Calculated properties

LiC (#71) ((001) plane strained biaxially by -2%) was studied in GLLB-SC, where its hole effective mass (harmonic mean over directions) equals 1.957 m_e.
Within PBE+D3, ordered MgS₀.₈Se₀.₂ (#160) is found to have a hole effective mass (harmonic mean over directions) of 0.673 m_e.
Pb₂ZrSnO₆ (#99) was studied in AM05, where its hole effective mass (harmonic mean over directions) equals 1.110 m_e.
Within DFT (PBEsol), InGaPAs (P3m1) (-3% uniaxial strain along [0001], other dimensions held) (remark: doubtful: the gap is so narrow that the bands may be inverted) is found to have a hole effective mass (harmonic mean over directions) of 0.130 m_e.